Formula & Space group & Functional & Result \\
\hline
Ca2Pd4CuAs3 & P-4m2, tetragonal & r²SCAN & average Bader volume per Ca atom 13.9 Å^3; average Bader volume per Pd atom 20.1 Å^3; average Bader volume per Cu atom 14.6 Å^3; average Bader volume per As atom 20.6 Å^3 \\
Mo9Se11 & P6_3/m, hexagonal & r²SCAN & average Bader volume per Mo atom 14.2 Å^3; average Bader volume per Se atom 29.6 Å^3 \\